Computed values

CuYSi in #194 by r2SCAN meta-GGA → bulk modulus B 101 GPa
MoDyO₃ in #62 by r²SCAN+U → bulk modulus B 189 GPa
HgLi₂SiSe₄ in #82 by r²SCAN+rVV10 → bulk modulus B 38 GPa
CuRe2O6 in Immm by r2SCAN meta-GGA → bulk modulus B 215 GPa
Mo₄Nb₇Hf in #164 by DFT (PBEsol) → bulk modulus B 203 GPa
Nb₂BaO₄ in #59 by r²SCAN+rVV10 → bulk modulus B 156 GPa
2H-LiTaSe2 in P63/mmc by r²SCAN+rVV10 → bulk modulus B 79 GPa
La3Au3Sb4 in I-43d by r²SCAN+rVV10 → bulk modulus B 82 GPa
Cu3Au-type InMg₃ by r2SCAN meta-GGA → bulk modulus B 45 GPa
Re₄TlRb₃Se₁₀ in #146 by r²SCAN+rVV10 → bulk modulus B 23 GPa
W₂FeSrBa₄O₁₂ in #10 by r²SCAN+U → bulk modulus B 122 GPa
SrCdZnSb2 in P3m1 by r2SCAN meta-GGA → bulk modulus B 44 GPa